compound  symmetry  method  volume [Å^3/atom]
Ni2GaSb  Pmn21  PBEsol  14.8
ordered Hf0.5Zr0.5O2  I4_1/a  SevenNet-0 (machine-learned potential)  11.5